First-principles data

## monoclinic Co1 Pt1 Si2(001) surface (P21), 4.7 Å film
PBEsol results
mean NN distance: 2.327 Å
extent of the slab's atomic coordinates along the surface normal: 2.836 Å
separation of the closest pair of atoms: 2.291 Å